First-principles data

With PET-OMAD-S+D3(BJ) (machine-learned potential), we obtain for the (11-20) surface of wurtzite InAs (space group P63mc) (6.6 Å film) a surface energy σ of 0.7 J m⁻². Experiment gives InAs (F-43m) a surface energy of 0.43 J/m² (single crystal, (110) face, indentation).

Calculations on the (11-20) surface of SnSi2 (space group P3m1) (4.1 Å film, hydrogen-capped) with DFT (PBEsol) yield a calculated direct band gap of 1.956 eV.

Calculations on L21 Ni2MnIn(110) (6.4-Å-thick slab) with PW91 (remark: doubtful: it includes the strain energy of another functional's geometry) yield a surface energy σ of 1.3 J m⁻².

With r2SCAN+D3(BJ)-ATM+SOC, we obtain for the (100) surface of matlockite-type SrFCl (space group P4/nmm) (4.2 Å film) a VBM depth below vacuum of 8.1 eV.